| Formula | Symmetry | Method | Result |
|---|---|---|---|
| ScBiRa2O6 | No. 225 | r2SCAN meta-GGA | position of the highest-frequency peak in the oxygen NQR spectrum 1.83 MHz |
| CeRbFr2Cl6 | No. 225 | r²SCAN+U | position of the highest-frequency peak in the chlorine NQR spectrum 0.963 MHz |
| AlPdMg2Ba | No. 123 | r2SCAN meta-GGA | position of the highest-frequency peak in the aluminum NQR spectrum 5.66 MHz |
| ScNaCs2H6 | No. 225 | r2SCAN meta-GGA | position of the highest-frequency peak in the hydrogen NQR spectrum 0.021 MHz |
| CrIn2LiCl6 | No. 225 | r²SCAN+U | position of the highest-frequency peak in the chlorine NQR spectrum 11.6 MHz |
| AlInCu2Ni2Hf2 | No. 115 | r2SCAN meta-GGA | position of the highest-frequency peak in the aluminum NQR spectrum 0.136 MHz |
| WCaSr2O6 | No. 225 | r2SCAN meta-GGA | position of the highest-frequency peak in the oxygen NQR spectrum 0.239 MHz |
| EuNaFr2I6 | No. 225 | r²SCAN+rVV10 | position of the highest-frequency peak in the iodine NQR spectrum 55.8 MHz |